tetragonal AgCuNiSnTe4 (I-4) / PBEsol / lowest optical phonon at the zone centre (negative if imaginary): 44.98 cm⁻¹
orthorhombic Fe2Co4NiPtB4 (Amm2) / HSE06 / volume: 9.6 Å³/atom